Calculated properties

| Crystal | Symmetry | System | Theory | Remark | Result |
|---|---|---|---|---|---|
| gas-phase silyl-transfer TS leading from the reactants ZnCl2 and SiHCl3 to the products Zn(SiCl3)Cl and HCl | - | singlet path | ωB97X-D3(BJ) | - | H-Cl distance (forming bond) 1.32 Å; H-Cl Mayer bond order (forming bond) 0.83 |
| θ-aluminum oxide | C2/m, No. 12 | W interstitial defect, in the lowest form on its migration path | r2SCAN | a rival form or path lies close; not checked against measurements | relaxation volume (charge +2, Fermi level at the valence band top) 22.0 Å³; relaxation volume (charge +2, Fermi level at the conduction band bottom) 36.4 Å³ |
| N on O's site in amorphous In-Ga oxide (In:Ga = 3:1) | - | charge +1, as N bonded to an O, with O bonded to In at 2.10 Å, In at 2.23 Å, and N bonded to In at 2.09 Å, Ga at 2.10 Å, In at 2.14 Å | r2SCAN | a learned potential made the glass | O-N bond length 1.464 Å; highest harmonic wavenumber of the defect's atoms, with the host held 896 cm-1; Bader charge of that O -0.86 e; Bader charge of that N -0.87 e |
| individual Ag atom on a free-standing 1H-MoSe2 membrane with a single-atom Mo vacancy | - | where it lands, in a periodic sheet of 80 atoms | r2SCAN+rVV10 | - | highest filled level relative to the vacuum (on the atom's side) -5.13 eV; lowest empty level relative to the vacuum (on the atom's side) -4.86 eV |
| a shorted capacitor of tetragonal (P4mm) BaTiO3 (001) between SrO-ended SrRuO3(001) electrodes | - | 17 cation planes thick, ending in TiO2, cubic perovskite SrRuO3 strained to fit the film, abrupt single-domain model, with Al in place of all the outermost cations at its top interface, polarized toward the top interface, planes counted from the interface that the polarization points away from | r2SCAN+rVV10 | not checked against measurements | density of states at the Fermi level in cation plane 7 8e-07 per eV per cation; density of states at the Fermi level in cation plane 8 1.8e-08 per eV per cation; density of states at the Fermi level in cation plane 9 8.3e-07 per eV per cation; density of states at the Fermi level in cation plane 10 4.4e-08 per eV per cation; density of states at the Fermi level in cation plane 11 9e-06 per eV per cation; density of states at the Fermi level in cation plane 12 1.3e-06 per eV per cation |
| iron diffusion along the Σ5 (210)[001] symmetric tilt grain boundary in fcc copper | - | - | r2SCAN | this method missed its lab check; may depend on the cell's width | migration barrier of the pair of substitutional Fe and a vacancy on Cu sites (along [001]) 0.51 eV; migration barrier of the pair of substitutional Fe and a vacancy on Cu sites (along [1-20]) 0.53 eV; migration barrier of the Fe interstitial or interstitialcy (along [1-20]) 1.09 eV |
| CHCO adsorbed on Mo(111) | - | - | rev-vdW-DF2 | - | net Bader charge on the adsorbate -1.75 e; work function change on adsorption (one adsorbate per 1.2 nm²) 0.16 eV; highest harmonic wavenumber of the adsorbate 2620 cm-1 |
| a 3-atom Pt cluster on Si(111), with one CH3 on each top Si atom | - | lowest form found, unreacted with the surface | rev-vdW-DF2 | the same calculation in r2SCAN+rVV10 missed its lab check; may include a change of the surface itself; includes a reaction with the surface; rests on an intact structure that is metastable against reacting with the surface | binding energy per atom against isolated adatoms (positive if bound) -0.78 eV; energy to detach one atom as an isolated adatom 0.96 eV |